{"formula": "Pt2BaO4", "sg": "Pnma", "xc": "r2SCAN meta-GGA", "volume [Å³/atom]": 16}
{"formula": "Ag2PdLi2", "sg": "I4/mmm", "xc": "r2SCAN meta-GGA", "density [g/cm³]": 7.58, "energy above competing phases [meV/atom]": 21, "cohesive energy [eV/atom]": 2.83, "states at Fermi level [per eV per atom]": 0.23}